Formula  Space group  Case  Functional  Result
rocksalt MgO  -  temperature: 300, grain: 20  Boltzmann equation in PET-MAD, on a structure that the potential relaxed and DFT didn't  mean phonon thermal conductivity κ_ph at room temperature and 20 nm grain size from the Boltzmann transport equation with a machine-learned interatomic potential 20.39 W/mK
YAg2Zn2GaTe2O12  #142  -  r2SCAN meta-GGA  heat of formation -1.56 eV atom⁻¹
ThCu5Sn  Pnma  -  r2SCAN+rVV10  net spin moment 0.00 μ_B/atom
InAs3Te6  #8  -  HSEsol  heat of formation -0.09 eV atom⁻¹